Simulation summary

1. bare α-Al2O3 (0001) substrate, C atom (in C2H3O2; bonded to 2 O and C) of reacted acetic acid (split into C2H3O2 (on Al) and H (on O)), adsorbed at an areal density of 0.73/nm²: r²SCAN ΔSCF on r²SCAN+rVV10 geometries (remark: not checked against measurements; other products may be lower) initial-state contribution to the C 1s core-level shift relative to C bonded to 2 O and C in gas-phase AcOH 0.17 eV
2. bare RuAl (110) substrate, C atom (bonded to 3 H and N; one of 3 alike) of intact adsorbed AlH3(NMe3), adsorbed at an areal density of 1.00/nm²: r²SCAN ΔSCF on r²SCAN+rVV10 geometries (remark: not checked against measurements; partly dissociated, with a bond stretched by over 18%) initial-state part of the C 1s shift (relative to C bonded to 3 H and N in gaseous AlH3(NMe3), after adding the adsorbate-free surface's work function) 0.82 eV
3. adsorbate-free Ru(0001), C atom (bonded to H, 2 C and Ru; one of 5 alike) of intact adsorbed Ru(EtCp)2, adsorbed at an areal density of 0.99/nm²: r²SCAN ΔSCF on r²SCAN+rVV10 geometries (remark: not checked against measurements; at best metastable, as a reacted form is lower) initial-state part of the C 1s shift (relative to C bonded to H, 2 C and Ru in gaseous Ru(EtCp)2, 1.43, 1.43 and 2.18 Å from its heavy neighbours, after adding the adsorbate-free surface's work function) 2.07 eV
4. amorphous HfO2 surface with OH at an areal density of 6.7 nm⁻², C atom (bonded to H and 2 N; C-N 1.33 to 1.35 Å) of intact adsorbed 1,2,4-triazole, adsorbed at an areal density of 0.84/nm²: r²SCAN ΔSCF on r²SCAN+rVV10 geometries (remark: not checked against measurements; one small patch, and a learned potential made the glass) initial-state part of the C 1s shift (relative to C bonded to H and 2 N in gaseous triazole, 1.32 and 1.36 Å from its heavy neighbours) 0.63 eV
5. adsorbate-free Co(0001), C atom (in C3H7ClSi; bonded to 2 H and 2 C) of reacted Si(nPr)Cl3 (split into C3H7ClSi (on Co) and 2 × Cl (on Co)), adsorbed at an areal density of 1.19/nm²: r²SCAN ΔSCF on r²SCAN+rVV10 geometries (remark: not checked against measurements; other products may be lower) initial-state part of the C 1s shift (relative to C bonded to 2 H and 2 C in gaseous Si(nPr)Cl3, after adding the adsorbate-free surface's work function) 0.27 eV
6. 4H-SiC with SiO2 films on its polar faces (model 2), C atom (bonded to 4 Si at 1.89 to 1.94 Å; 1.9 Å from the defect's centre; 1.3 Å into the 4H-SiC from the interface at the Si face (0001) of 4H-SiC) at a Si dangling bond (backed by three C) (charge 0; spin moment 1 μB; 0.8 Å into the 4H-SiC from the interface at the Si face (0001) of 4H-SiC) in a stack: PBEsol ΔSCF on HSE06 geometries (remark: atoms' shifts narrowly missed their lab check; one small model of the interface) initial-state contribution to the C 1s core-level shift relative to the same atom without the defect 0.16 eV, C 1s ΔBE, final-state part (with defect minus without, same atom) -0.09 eV
7. 0.5 ML O(3-fold hollow)/Mo(110)-(2×1), C atom (in C3H9Si; bonded to 3 H and Si; one of 3 alike) of the adsorbed product of the step SiMe3(NMe2) → SiMe3* + NMe2*, adsorbed at an areal density of 0.89/nm²: r²SCAN ΔSCF on r²SCAN+rVV10 geometries (remark: not checked against measurements; the product may have lower forms) initial-state shift ΔE_init(C 1s) relative to C bonded to 3 H and Si in a free SiMe3(NMe2) molecule, corrected by adding the work function of the slab without adsorbate 1.29 eV
8. bare GaN (10-10) substrate, C atom (in C2H3O2; bonded to 2 O and C) of reacted acetic acid (split into C2H3O2 (on Ga) and H (on N)), adsorbed at an areal density of 1.01/nm²: r²SCAN ΔSCF on r²SCAN+rVV10 geometries (remark: not checked against measurements; other products may be lower) initial-state contribution to the C 1s core-level shift relative to C bonded to 2 O and C in gas-phase AcOH 1.07 eV
9. Ir(111) with a quarter monolayer of O adsorbed at fcc hollows in a (2×2) pattern, C atom (bonded to 3 H and Pt; 5.4 Å above the adsorbate-free surface's top heavy atom) of intact adsorbed Pt(MeCp)Me3, adsorbed at an areal density of 0.98/nm²: r²SCAN ΔSCF on r²SCAN+rVV10 geometries (remark: not checked against measurements) initial-state part of the C 1s shift (relative to C bonded to 3 H and Pt in gaseous Pt(MeCp)Me3, after adding the adsorbate-free surface's work function) 2.34 eV
10. surface of dried amorphous SiO2, with exposed Si atoms under strain and 1.4 free OH per square nanometre, C atom (in C3H5O2; bonded to 2 O and C) of reacted EtCOOH (split into C3H5O2 (on Si) and H (on O)), adsorbed at an areal density of 0.69/nm²: r²SCAN ΔSCF on r²SCAN+rVV10 geometries (remark: not checked against measurements; one small patch, and a learned potential made the glass; the surface is metastable, as it has a lower form; other products may be lower) initial-state part of the C 1s shift (relative to C bonded to 2 O and C in gaseous EtCOOH) 0.97 eV
11. m-ZrO2, carbon replacing oxygen adjacent to silicon replacing zirconium, charge -2, on the O site with 4 Zr at 2.15 to 2.27 Å, atom: C with 1 Si at 1.81 Å and 3 Zr at 2.24 to 2.25 Å, part of the defect: r²SCAN ΔSCF (remark: such values missed their lab check) initial-state contribution to the C 1s core-level shift relative to interstitial C in charge state +4 -9.99 eV
12. bare Cu(111), C atom (bonded to 3 H and Si; one of 3 alike) of intact adsorbed SiHMe3, coverage 1.14 per nm²: r²SCAN ΔSCF on r²SCAN+rVV10 geometries (remark: not checked against measurements) initial-state part of the C 1s shift (relative to C bonded to 3 H and Si in gaseous SiHMe3, after adding the adsorbate-free surface's work function) 1.09 eV
13. bare a-InGaZnO4, C atom (bonded to 2 O, and to O of the surface) of intact adsorbed CO2, adsorbed at an areal density of 0.86/nm²: r²SCAN ΔSCF on r²SCAN+rVV10 geometries (remark: not checked against measurements; one small patch, and a learned potential made the glass; a bond of the surface opens) initial-state C 1s chemical shift referenced to C bonded to 2 O atoms in the free CO2 molecule 0.96 eV
14. C [Fd-3m], interstitial C next to interstitial H, charge -1, atom: C with 1 H at 1.01 Å and 3 C at 1.31 to 1.44 Å, part of the defect: r²SCAN ΔSCF (remark: such values missed their lab check) initial-state C 1s binding-energy shift with respect to the pristine crystal -4.16 eV, screening contribution to the C 1s binding-energy shift with respect to the pristine crystal 0.30 eV
15. adsorbate-free Rh(111), C atom (in C6H18HfN3; bonded to 3 H and N; C-N 1.45 Å) of the adsorbed product of the step Hf(NMe2)4 → Hf(NMe2)3* + NMe2*, adsorbed at an areal density of 1.01/nm²: r²SCAN ΔSCF on r²SCAN+rVV10 geometries (remark: not checked against measurements; the product may have lower forms) C 1s XPS binding energy shift due to initial-state effects, relative to C attached to 3 H and N in TDMAH vapor, with the surface's pre-adsorption work function added 1.50 eV